Computed values

Task: estimate the r2SCAN molecular dynamics result for the recoil ejection of Hf from the surface of clean m-HfO2(-111) (PKA: Hf with 6 Hf–O bonds to the surface, depth from topmost atom: 0.91 Å, E_PKA = 17.38 eV, direction: outward normal, cell: 1.31 nm², temperature: 0 K, one trajectory).
Answer: force on hafnium directed back towards the surface at 13.65 fs 6.12 eV/Å, force on hafnium directed back towards the surface at 25.26 fs 6.51 eV/Å, force on hafnium directed back towards the surface at 41.1 fs 5.87 eV/Å, force on hafnium directed back towards the surface at 58.99 fs 5.46 eV/Å, force on hafnium directed back towards the surface at 78.66 fs 3.90 eV/Å and force on hafnium directed back towards the surface at 108.3 fs 4.36 eV/Å